At the r2SCAN on HSE06 geometries level, a monovacancy (VGe) in diamond-cubic Ge (at the measured lattice, charge -2, spin 1, about C3v symmetry, nucleus: Ge with 4 Ge at 2.45 to 2.51 Å, 2.51 Å from the atom with the most spin, mean of 6 alike) (remark: the ground state is unsure; probably depends on the cell's size; sensitive to the k-mesh) shows a net spin on the atom (in its Voronoi cell) of 0.054 electrons. At the scalar-relativistic r2SCAN level, a free pair of neutral nitrogen and hafnium atoms (lowest electronic state found, head-on collision, by centre-of-mass energy) (remark: not checked against measurements; lacks spin-orbit coupling, which matters here) shows a distance of closest approach (at 1 eV) of 1.330 Å, a distance of closest approach (at 3 eV) of 1.291 Å, a distance of closest approach (at 10 eV) of 1.195 Å, a distance of closest approach (at 30 eV) of 1.048 Å and a distance of closest approach (at 100 eV) of 0.847 Å. At the ωB97M-V//ωB97X-D3(BJ) level, gaseous BMe(NEt2) (name: (diethylamido)(methyl)boron) shows a change in the cation's energy on relaxing from the neutral's geometry of -1.43 eV. At the r2SCAN on HSE06 geometries level, a Zr monovacancy (VZr) in monoclinic HfZrO$_{4}$ (space group Pc, no. 7) (polar orthorhombic phase, Hf and Zr in alternate (001) planes, charge -1, spin 1/2, about C1 symmetry, nucleus: Hf with 7 O at 2.02 to 2.39 Å, 2.39 Å from the atom with the most spin) (remark: the state is in doubt; the isotropic part lacks core polarization) shows an isotropic ¹⁷⁷Hf hyperfine coupling a of -4.79 MHz and an axial ¹⁷⁷Hf hyperfine coupling b (A∥ = a + 2b) of 1.11 MHz. At the HSE06 on r2SCAN geometries level, the (111) coherent twin boundary in cubic AlAs (space group F-43m, no. 216) (a rotation twin, with 10×10²⁰ free electrons per cm³) (remark: not checked against measurements; the cell has little or no gap) shows a fault energy of 29.4 mJ/m². According to scalar-relativistic PBE0, a free pair of neutral arsenic and silver atoms (lowest electronic state found, head-on collision, by centre-of-mass energy) (remark: not checked against measurements) has a distance of closest approach (at 1000 eV) of 0.638 Å and a distance of closest approach (at 3000 eV) of 0.4599 Å. According to r2SCAN, a substitutional O impurity at the Se site neighboring a W monovacancy (OSe–VW) in 2H-WSe$_{2}$ (space group P6$_{3}$/mmc, no. 194) (2H polytype, at the measured lattice, charge -2) (remark: such values missed their lab check, which had only other elements; the ground state's spin is unsure) has an initial-state W 4f binding-energy shift from the perfect crystal (mean over 2 atoms 2.4 Å from the defect's centre) of -0.09 eV, an initial-state Se 3d binding-energy shift from the perfect crystal (one atom 2.6 Å from the defect's centre) of -1.50 eV, an initial-state Se 3d binding-energy shift from the perfect crystal (mean over 2 atoms 2.8 Å from the defect's centre) of -1.50 eV, an initial-state Se 3d binding-energy shift from the perfect crystal (one atom 3.3 Å from the defect's centre) of -1.34 eV, an initial-state Se 3d binding-energy shift from the perfect crystal (one atom 3.4 Å from the defect's centre, the 3rd highest in value of 3 sorts there) of -1.44 eV and an initial-state Se 3d binding-energy shift from the perfect crystal (one atom 3.4 Å from the defect's centre, the 2nd highest in value of 3 sorts there) of -0.68 eV. According to PBEsol + Boltzmann transport with a constant mean free path, La2Zn17 (space group R-3m) (r2SCAN structure) (remark: not checked against measurements) has a transverse orbital magnetoresistance Δρ/ρ (averaged over three axes, with field times mean free path at 100 T nm) of 4.1 %, a transverse orbital magnetoresistance Δρ/ρ (averaged over three axes, with field times mean free path at 1000 T nm) of 100 %, a longitudinal orbital magnetoresistance Δρ/ρ (averaged over three axes, with field times mean free path at 100 T nm) of 2.2 % and a longitudinal orbital magnetoresistance Δρ/ρ (averaged over three axes, with field times mean free path at 1000 T nm) of 28 %.